formula & symmetry & method & result \\
\hline
CsLiPuS3 & P21/m & r2SCAN+rVV10 & magnitude of C_Q(Li) 0.046 MHz; highest Li NQR frequency 0.024 MHz \\
BaCa(CO₃)₂ & P2₁/m & r2SCAN & effective mass of electrons 1.70 m₀ \\